DFT results

[r2SCAN+U] K₂SrFeO₄ (potassium strontium iron oxide) (I-4, tetragonal): mean electron mass = 27.00 m_e
[r2SCAN+U] kagome-staircase V₂Ni₃O₈: mean electron mass = 6.30 m_e
[r2SCAN+rVV10] BaBi₂F₁₂ (barium bismuth fluoride) (P-1, triclinic): mean electron mass = 1.00 m_e
[r2SCAN+U] SrMn₂P₄O₁₄ (P-1, triclinic): mean electron mass = 2.60 m_e
[r2SCAN meta-GGA] CdBO₃H (P2₁/c, monoclinic): mean electron mass = 0.45 m_e
[r2SCAN meta-GGA] NaSbSeS (R3m): mean electron mass = 0.24 m_e
[r2SCAN meta-GGA] Li₂IrCl₆ (lithium iridium chloride) (Pnnm, orthorhombic): mean electron mass = 1.90 m_e
[r2SCAN+rVV10] ordered In₀.₅Al₀.₅Cl₃ (C2, monoclinic): mean electron mass = 1.20 m_e
[r2SCAN+rVV10] K₃Ce₃ThSe₈ (potassium cerium thorium selenide) (R-3m, rhombohedral): mean electron mass = 17.00 m_e
[r2SCAN+rVV10] K₃CeAc₂S₆ (potassium cerium actinium sulfide) (C2/m, monoclinic): mean electron mass = 13.00 m_e
[r2SCAN+U+rVV10] Rb₃NaMnCl₆ (rubidium sodium manganese chloride) (R-3m, rhombohedral): mean electron mass = 0.47 m_e
[r2SCAN meta-GGA] ReO3-type AlF₃: mean electron mass = 0.58 m_e
[r2SCAN+rVV10] PbFCl-type PbIF: mean electron mass = 0.38 m_e
[r2SCAN+rVV10] K3PmTb2Se6 (C2/m): mean electron mass = 0.52 m_e
[r2SCAN meta-GGA] IrTlPbH₆ (iridium thallium lead hydride) (P3m1, trigonal): mean electron mass = 0.91 m_e
[r2SCAN+rVV10] K2AgVSe4 (Fddd): mean electron mass = 4.30 m_e
[r2SCAN meta-GGA] Sr₂YTaO₆ (strontium yttrium tantalum oxide) (I4/m, tetragonal): mean electron mass = 0.86 m_e
[r2SCAN+rVV10] Ca(PF6)2 (P-4m2): mean electron mass = 0.66 m_e
[r2SCAN+rVV10] C15H20N2O2 (C2): mean electron mass = 8.70 m_e
[r2SCAN+rVV10] TlAuCl₂ (thallium gold chloride) (R-3m, rhombohedral): mean electron mass = 0.64 m_e
[r2SCAN+rVV10] RbYTe₄ (rubidium yttrium telluride) (P4/nbm, tetragonal): mean electron mass = 0.60 m_e
[r2SCAN meta-GGA] ScCaIO₆ (P-31c, trigonal): mean electron mass = 0.94 m_e
[r2SCAN+rVV10] Gd₂CaPo₄ (P2/m, monoclinic): mean electron mass = 0.42 m_e
[r2SCAN meta-GGA] La₃YN₄ (lanthanum yttrium nitride) (P2/c, monoclinic): mean electron mass = 0.36 m_e